{"formula": "Cd5Sn", "sg": "R32, rhombohedral", "case": "ε_biax = +2% in the (0001) plane", "xc": "DFT (LDA)", "near-Fermi-level density of states (DOS, window half-width ≈ 0.2 eV) [states/eV per atom]": 0.420}
{"formula": "Co6MoW", "sg": "P-6m2, hexagonal", "case": "uniaxial [11-20] strain of -2%", "xc": "DFT (PBE)", "near-Fermi-level density of states (DOS, window half-width ≈ 0.2 eV) [states/eV per atom]": 0.736, "spin polarisation of the electronic states near the Fermi level [%]": -11.31, "largest on-site spin moment [μ_B]": 0.388, "total energy per atom referenced to zero strain [meV/atom]": 6.096, "axial stress under uniaxial loading (tensile positive) [GPa]": -8.336}
{"formula": "CPa", "sg": "Fm-3m, cubic", "xc": "DFT (r2SCAN)", "near-Fermi-level density of states (DOS, window half-width ≈ 0.2 eV) [states/eV per atom]": 0.782, "average Fermi velocity [10⁵ m/s]": 4.641}
{"formula": "NbTi3Si2Ge2", "sg": "Pmmm", "case": "+1.5% uniaxial strain along [001], other dimensions held", "xc": "DFT (LDA)", "near-Fermi-level density of states (DOS, window half-width ≈ 0.2 eV) [states/eV per atom]": 0.625, "total energy per atom referenced to zero strain [meV/atom]": 2.507, "axial stress under uniaxial loading (tensile positive) [GPa]": 3.663}
{"formula": "RhCo", "sg": "P-6m2", "xc": "vdW-DF", "near-Fermi-level density of states (DOS, window half-width ≈ 0.2 eV) [states/eV per atom]": 1.119, "average Fermi velocity [10⁵ m/s]": 3.594, "spin polarisation of the electronic states near the Fermi level [%]": -32.95, "largest on-site spin moment [μ_B]": 1.928}
{"formula": "TaW3N4", "sg": "Amm2", "case": "+1% biaxial strain in the (001) plane", "xc": "DFT (PBE)", "near-Fermi-level density of states (DOS, window half-width ≈ 0.2 eV) [states/eV per atom]": 0.486, "total energy per atom referenced to zero strain [meV/atom]": 4.698, "average in-plane stress (tensile positive) [GPa]": 7.220}
{"formula": "IrSi2Ti", "sg": "P2_1/m, monoclinic", "case": "uniaxial [001] strain of +1.5%", "xc": "DFT (PBEsol)", "near-Fermi-level density of states (DOS, window half-width ≈ 0.2 eV) [states/eV per atom]": 0.571, "total energy per atom referenced to zero strain [meV/atom]": 1.421, "axial stress under uniaxial loading (tensile positive) [GPa]": 1.969}
{"formula": "AlGaIn2Sb4", "sg": "P3m1, trigonal", "xc": "PBE+D3(BJ)", "near-Fermi-level density of states (DOS, window half-width ≈ 0.2 eV) [states/eV per atom]": 0.024}
{"formula": "Al4Ba", "sg": "I4/mmm, tetragonal", "case": "ε_biax = +3% in the (001) plane", "xc": "DFT (LDA)", "near-Fermi-level density of states (DOS, window half-width ≈ 0.2 eV) [states/eV per atom]": 0.329, "total energy per atom referenced to zero strain [meV/atom]": 11.21, "average in-plane stress (tensile positive) [GPa]": 2.299}
{"formula": "Cr2In", "sg": "I4/mmm, tetragonal", "case": "[100], [001] shear strain component = +5.4%", "xc": "DFT (PBEsol)", "near-Fermi-level density of states (DOS, window half-width ≈ 0.2 eV) [states/eV per atom]": 0.916, "average Fermi velocity [10⁵ m/s]": 2.719, "total energy per atom referenced to zero strain [meV/atom]": 12.74, "shear stress σ_s [GPa]": 5.320}
{"formula": "N3Nb2Ta", "sg": "Amm2, orthorhombic", "case": "under uniaxial strain of +4.5% in the [010] direction, other dimensions fixed", "xc": "DFT (PBEsol)", "near-Fermi-level density of states (DOS, window half-width ≈ 0.2 eV) [states/eV per atom]": 0.079, "total energy per atom referenced to zero strain [meV/atom]": 37.51, "axial stress under uniaxial loading (tensile positive) [GPa]": 24.33}
{"formula": "AlN2P", "sg": "P-6m2, hexagonal", "xc": "PBE+D3(BJ)", "near-Fermi-level density of states (DOS, window half-width ≈ 0.2 eV) [states/eV per atom]": 0.383}
{"formula": "NaCl-type HgO", "xc": "r2SCAN+D3(BJ)", "remark": "doubtful", "near-Fermi-level density of states (DOS, window half-width ≈ 0.2 eV) [states/eV per atom]": 0.211, "relative total energy (Pnma phase taken as zero) [meV/atom]": 122.0}
{"formula": "Be5Sc", "sg": "P6/mmm, hexagonal", "xc": "DFT (r2SCAN)", "near-Fermi-level density of states (DOS, window half-width ≈ 0.2 eV) [states/eV per atom]": 0.258}
{"formula": "CoSi4Ti2Zr", "sg": "Pmm2, orthorhombic", "xc": "DFT (PBE)", "near-Fermi-level density of states (DOS, window half-width ≈ 0.2 eV) [states/eV per atom]": 0.550}
{"formula": "Ga2In2SeTe3", "sg": "Pmm2, orthorhombic", "case": "at 1.5 gigapascals", "xc": "vdW-DF2", "near-Fermi-level density of states (DOS, window half-width ≈ 0.2 eV) [states/eV per atom]": 0.388}
{"formula": "Ru2Ni2SiGe3", "sg": "Pm", "xc": "DFT (PBE)", "remark": "doubtful", "near-Fermi-level density of states (DOS, window half-width ≈ 0.2 eV) [states/eV per atom]": 0.240}
{"formula": "Ti4FeIr2Co", "sg": "R-3m", "xc": "DFT (PBE)", "near-Fermi-level density of states (DOS, window half-width ≈ 0.2 eV) [states/eV per atom]": 0.607, "spin polarisation of the electronic states near the Fermi level [%]": 48.87, "largest on-site spin moment [μ_B]": 1.367}
{"formula": "CuIrNiRu", "sg": "Pmm2, orthorhombic", "case": "uniaxial [100] strain of -1%", "xc": "DFT (PBE)", "near-Fermi-level density of states (DOS, window half-width ≈ 0.2 eV) [states/eV per atom]": 1.013, "average Fermi velocity [10⁵ m/s]": 3.003, "total energy per atom referenced to zero strain [meV/atom]": 1.630}
{"formula": "CN2Nb2Ti", "sg": "Imm2, orthorhombic", "case": "uniaxial [001] strain of +0.75%", "xc": "DFT (PBE)", "near-Fermi-level density of states (DOS, window half-width ≈ 0.2 eV) [states/eV per atom]": 0.345}
{"formula": "Ru2TiW", "sg": "P4/mmm, tetragonal", "case": "lattice parameters set to TiNbRu2 values", "xc": "DFT (PBE)", "near-Fermi-level density of states (DOS, window half-width ≈ 0.2 eV) [states/eV per atom]": 0.963, "average Fermi velocity [10⁵ m/s]": 3.134}
{"formula": "Cl3HgK", "sg": "Pm-3m, cubic", "xc": "vdW-DF-cx", "near-Fermi-level density of states (DOS, window half-width ≈ 0.2 eV) [states/eV per atom]": 0.046, "VRH shear modulus G [GPa]": 13.25, "polycrystalline Young's modulus (Hill) [GPa]": 36.14, "elastic constant C11 [GPa]": 80.61, "elastic constant C12 [GPa]": 26.05, "elastic constant C44 [GPa]": 7.79}
{"formula": "CaF2-type Al2Pt", "case": "(001) biaxial strain, ε_∥ = +2%, ε_⊥ = 0", "xc": "RPBE", "near-Fermi-level density of states (DOS, window half-width ≈ 0.2 eV) [states/eV per atom]": 0.414, "average Fermi velocity [10⁵ m/s]": 9.689, "total energy per atom referenced to zero strain [meV/atom]": 11.87, "average in-plane stress (tensile positive) [GPa]": 4.947}
{"formula": "antiperovskite Mn3PdN", "sg": "Pm-3m", "xc": "DFT (PBEsol)", "remark": "not the ground state", "near-Fermi-level density of states (DOS, window half-width ≈ 0.2 eV) [states/eV per atom]": 0.853, "spin polarisation of the electronic states near the Fermi level [%]": 7.33, "largest on-site spin moment [μ_B]": 2.783, "VRH shear modulus G [GPa]": 74.63, "polycrystalline Young's modulus (Hill) [GPa]": 194.2, "elastic constant C11 [GPa]": 254.7}